RPBE predicts that the (111) surface of WRu7 [Fm-3m] has an adsorption energy of H by RPBE of -0.52 eV, an adsorption energy of CO by RPBE of -1.70 eV and an adsorption energy of H less that of CO by RPBE of 1.18 eV.
RPBE gives the (101) surface of Pt2CdH2 [I4/mmm] an adsorption energy of H by RPBE of -0.02 eV.
RPBE gives the (010) facet of Sc5Zr4N10 [C2/m] an adsorption energy of H by RPBE of -0.516 eV.
RPBE gives CuSn2Sb3 [R3m] an adsorption energy of H by RPBE of 0.37 eV, an adsorption energy of OH by RPBE of 0.28 eV and an adsorption energy of H less that of OH by RPBE of 0.08 eV.
RPBE predicts that SrMg4Ag [Cmcm] has an adsorption energy of H by RPBE of -0.25 eV.
RPBE predicts that La3Pd7Ge4 [C2/m] has an adsorption energy of H by RPBE of -0.10 eV.
RPBE predicts that the (001) facet of Ag2ZnSiTe4 [I-42m] (remark: relaxed again to a volume 9% larger than its try's) has an adsorption energy of H by RPBE of 0.89 eV.
RPBE predicts that the (20-1) surface of MnIr2 [Cm] has an adsorption energy of H by RPBE of -0.637 eV.
RPBE predicts that the (11-20) facet of ordered ZnTe0.5Se0.5 [R3m] (remark: relaxed again to a volume 11% larger than its try's) has an adsorption energy of H by RPBE of 1.59 eV.
RPBE gives the (01-12) facet of CeCuGeH [P-3m1] an adsorption energy of H by RPBE of -0.24 eV.
RPBE predicts that the (001) facet of Ti2CuSb3 [P-4m2] has an adsorption energy of H by RPBE of 0.08 eV.
RPBE predicts that the (101) facet of Sc3AsS [Pnma] has an adsorption energy of H by RPBE of -1.08 eV, an adsorption energy of CH3 by RPBE of -0.18 eV and an adsorption energy of H less that of CH3 by RPBE of -0.90 eV.
RPBE gives the (0001) facet of K3BiAs6Se12 [P-3] (remark: relaxed again to a c axis 14% longer than its try's) an adsorption energy of H by RPBE of 0.99 eV.
RPBE predicts that the (104) surface of Ni4Zn3Si [P4/mmm] has an adsorption energy of H by RPBE of -0.38 eV.
RPBE gives the (112) facet of ScNi2As2 [P4/nmm] (slab: large) an adsorption energy of H by RPBE of -0.59 eV, an adsorption energy of Cl by RPBE of -1.58 eV and an adsorption energy of H less that of Cl by RPBE of 0.99 eV.
RPBE predicts that Y3AsS2 [Immm] has an adsorption energy of H by RPBE of 0.32 eV, an adsorption energy of OH by RPBE of -1.23 eV and an adsorption energy of H less that of OH by RPBE of 1.55 eV.
RPBE gives the (100) facet of LaIrO4 [P2_1/c] (slab: large) an adsorption energy of H by RPBE of -1.46 eV, an adsorption energy of CH3 by RPBE of -0.13 eV and an adsorption energy of H less that of CH3 by RPBE of -1.34 eV.
RPBE predicts that the (010) facet of InGa2As3 [Cc] has an adsorption energy of H by RPBE of 0.58 eV.
RPBE gives the (10-10) facet of Cu3Sn [P6_3/mmc] an adsorption energy of H by RPBE of -0.12 eV.
RPBE predicts that the (001) facet of Pt3Bi2Se2 [C2/m] has an adsorption energy of H by RPBE of -0.01 eV, an adsorption energy of OH by RPBE of 0.54 eV and an adsorption energy of H less that of OH by RPBE of -0.55 eV.
RPBE gives the (001) facet of TaTeS [P2_1/m] an adsorption energy of H by RPBE of 0.61 eV.
RPBE gives the (10-1) facet of Hf2CuAs [P2_1/m] an adsorption energy of H by RPBE of -0.371 eV.
RPBE predicts that the (001) surface of stannite Cu2HgSnSe4 [I-42m] has an adsorption energy of H by RPBE of 0.77 eV, an adsorption energy of OH by RPBE of 1.50 eV and an adsorption energy of H less that of OH by RPBE of -0.72 eV.
RPBE gives the (110) facet of L21 Co2MnGa an adsorption energy of H by RPBE of -0.75 eV, an adsorption energy of OH by RPBE of -0.54 eV and an adsorption energy of H less that of OH by RPBE of -0.22 eV.